{"compound": "monoclinic Pd8As2P", "space_group": "C2/m", "method": "r²SCAN", "density of states within about 0.4 eV of the Fermi level [states/eV per atom]": 0.329}
{"compound": "cubic Ti2Rh6B", "space_group": "Fm-3m", "system": "neutral interstitial oxygen (O_i), 36-atom cell", "method": "optPBE-vdW", "density of states within about 0.4 eV of the Fermi level [states/eV per atom]": 0.598}
{"compound": "Sr2In", "space_group": "P31m", "system": "Ag substituting for In (6-fold site), 1 in 9", "method": "vdW-DF2", "density of states within about 0.4 eV of the Fermi level [states/eV per atom]": 0.941}
{"compound": "Lu4Ru7Ge6", "space_group": "Im-3m", "system": "neutral Lu vacancy, 34-atom cell", "method": "HSE06", "density of states within about 0.4 eV of the Fermi level [states/eV per atom]": 0.481}
{"compound": "tetragonal CaMg4Sn3", "space_group": "P4/mmm", "system": "neutral missing magnesium atom (v_Mg), 32-atom cell", "method": "BEEF-vdW", "density of states within about 0.4 eV of the Fermi level [states/eV per atom]": 0.249}
{"compound": "ScHf4N5", "space_group": "R-3m", "system": "neutral N vacancy (site 2 of 3), 30-atom cell", "method": "r²SCAN", "density of states within about 0.4 eV of the Fermi level [states/eV per atom]": 0.275}
{"compound": "BaMg2", "space_group": "P63/mmc", "method": "optB88-vdW", "density of states within about 0.4 eV of the Fermi level [states/eV per atom]": 0.834}
{"compound": "hexagonal WC", "space_group": "P-6m2", "system": "Ru substituting for W, 1 in 18", "method": "r²SCAN+D3(BJ)-ATM+SOC", "density of states within about 0.4 eV of the Fermi level [states/eV per atom]": 0.120}
{"compound": "tetragonal IrPt2Ni3Al6", "space_group": "P4mm", "method": "SG4", "remark": "doubtful: a reported test of magnetic order or of stability may not show what is said of it", "density of states within about 0.4 eV of the Fermi level [states/eV per atom]": 0.394}
{"compound": "trigonal In2AlPAs2", "space_group": "P-3m1", "method": "LAK", "density of states within about 0.4 eV of the Fermi level [states/eV per atom]": 0.393}
{"compound": "monoclinic Hf3NbTi2C6", "space_group": "C2/m", "system": "neutral missing titanium atom (v_Ti), 24-atom cell", "method": "HSEsol", "density of states within about 0.4 eV of the Fermi level [states/eV per atom]": 0.252}
{"compound": "rhombohedral GeSi11C2", "space_group": "R3m", "system": "phosphorus incorporated on the carbon sublattice (P_C) (site 1 of 2), 1 in 6", "method": "HSE06", "density of states within about 0.4 eV of the Fermi level [states/eV per atom]": 0.086}
{"compound": "cubic PdNiSb", "space_group": "F-43m", "system": "lead incorporated on the antimony sublattice (Pb_Sb), 1 in 8", "method": "HISS", "density of states within about 0.4 eV of the Fermi level [states/eV per atom]": 0.438}
{"compound": "L12 TaCo3", "system": "arsenic incorporated on the tantalum sublattice (As_Ta), 1 in 8", "method": "mBEEF", "density of states within about 0.4 eV of the Fermi level [states/eV per atom]": 0.700}
{"compound": "Hf2S", "space_group": "P63/mmc", "method": "HISS", "density of states within about 0.4 eV of the Fermi level [states/eV per atom]": 0.315}
{"compound": "orthorhombic Ga2AlN2As", "space_group": "Imm2", "system": "indium incorporated on the aluminum sublattice (In_Al), 1 in 5", "method": "optB86b-vdW", "density of states within about 0.4 eV of the Fermi level [states/eV per atom]": 0.099}
{"compound": "trigonal IrAl2", "space_group": "P31m", "system": "tin incorporated on the aluminum sublattice (Sn_Al) (13-fold site), 1 in 36", "method": "OFR2", "density of states within about 0.4 eV of the Fermi level [states/eV per atom]": 0.239}
{"compound": "tetragonal CsKAg2F6", "space_group": "I422", "method": "WC", "density of states within about 0.4 eV of the Fermi level [states/eV per atom]": 0.263}
{"compound": "B2 CoAl", "space_group": "Pm-3m", "system": "Ir substituting for Al, 1 in 16", "method": "r²SCAN+rVV10", "density of states within about 0.4 eV of the Fermi level [states/eV per atom]": 0.592}
{"compound": "monoclinic MgAuAg3", "space_group": "C2/c", "system": "copper incorporated on the magnesium sublattice (Cu_Mg), 1 in 6", "method": "r²SCAN+D4+SOC", "density of states within about 0.4 eV of the Fermi level [states/eV per atom]": 0.259}
{"compound": "Hf2V3Rh", "space_group": "R-3m", "method": "rev-vdW-DF2", "density of states within about 0.4 eV of the Fermi level [states/eV per atom]": 0.913}
{"compound": "Hf2Ni3Cu4", "space_group": "C2/m", "system": "Sc substituting for Hf, 1 in 8", "method": "r²SCAN", "density of states within about 0.4 eV of the Fermi level [states/eV per atom]": 0.509}
{"compound": "monoclinic Sr9CaSi6", "space_group": "C2/m", "system": "scandium incorporated on the strontium sublattice (Sc_Sr) (4-fold site), 1 in 18", "method": "HSE06", "density of states within about 0.4 eV of the Fermi level [states/eV per atom]": 0.177}
{"compound": "tetragonal Zr3Pt5", "space_group": "P4/mmm", "method": "r²SCAN+SOC", "density of states within about 0.4 eV of the Fermi level [states/eV per atom]": 0.443}
{"compound": "monoclinic Ag5BiTe6", "space_group": "C2/m", "system": "neutral tellurium self-interstitial (Te_i), 36-atom cell", "method": "rMS-RPBEl", "density of states within about 0.4 eV of the Fermi level [states/eV per atom]": 0.462}
{"compound": "trigonal Mg2ScPd2", "space_group": "P-3m1", "method": "r²SCAN+SOC", "density of states within about 0.4 eV of the Fermi level [states/eV per atom]": 0.526}
{"compound": "trigonal Ta2Nb3C2N3", "space_group": "P3m1", "system": "neutral missing nitrogen atom (v_N) (site 2 of 3), 40-atom cell", "method": "HSE06", "density of states within about 0.4 eV of the Fermi level [states/eV per atom]": 0.342}
{"compound": "TaRu3Ni3Al5", "space_group": "P4mm", "system": "Fe substituting for Ru (next to 8 Al, 1 Ni and 5 Ru), 1 in 12", "method": "BEEF-vdW", "density of states within about 0.4 eV of the Fermi level [states/eV per atom]": 0.557}
{"compound": "Ga4NP2As", "space_group": "P3m1", "method": "r²SCAN", "density of states within about 0.4 eV of the Fermi level [states/eV per atom]": 0.051}
{"compound": "orthorhombic Ni5Al3", "space_group": "Cmmm", "method": "HSE12", "density of states within about 0.4 eV of the Fermi level [states/eV per atom]": 0.260}
{"compound": "cubic La3CSb", "space_group": "Pm-3m", "method": "r²SCAN-L", "density of states within about 0.4 eV of the Fermi level [states/eV per atom]": 0.726}
{"compound": "orthorhombic Ti12In3Sn", "space_group": "Pmmm", "system": "cadmium incorporated on the indium sublattice (Cd_In) (site 1 of 2), 1 in 6", "method": "SG4", "density of states within about 0.4 eV of the Fermi level [states/eV per atom]": 1.446}